[r2SCAN+rVV10] As2Se3 (C2/m), O on Se's site, on the 4i site with 3 As neighbours at a mean 2.64 Å: d_min(O–As), q = 0 = 1.72 angstrom, O off-site displacement, q = 0 = 0.69 angstrom, d_min(O–As), q = -2 = 1.70 angstrom, O off-site displacement, q = -2 = 0.64 angstrom